First-principles data

1. FeMnVTi [P4mm], under an applied pressure of 10 GPa: LAK (remark: doubtful: the average over energy may be far from the value at the Fermi level itself, and can even change the other way) N(E) within ~0.2 eV of EF 0.203 states/eV per atom
2. TiSi [Cmmm], -3% biaxial strain in the (001) plane: SCAN N(E) within ~0.2 eV of EF 0.482 states/eV per atom
3. zirconium trichloride [P63/mcm]: r2SCAN+rVV10 (remark: doubtful: the average over energy may be far from the value at the Fermi level itself, and can even change the other way) N(E) within ~0.2 eV of EF 0.290 states/eV per atom
4. calcite-type vanadium borate [R-3c]: DFT (PBEsol) N(E) within ~0.2 eV of EF 0.410 states/eV per atom, near-EF spin polarization 100 %, largest on-site spin moment 1.552 μ_B